Computed values

LDA gives Ca2LaCu(110) surface (P4mm) (10.2 Å thin film) a theoretical electronic band gap of 0.00 eV.